DFT results

SiMe3(OH) adsorbed on bare Ir(111), molecularly adsorbed at 0.98 per nm²; rev-vdW-DF2; d_min(O_ads-Ir_surf): 2.24 Å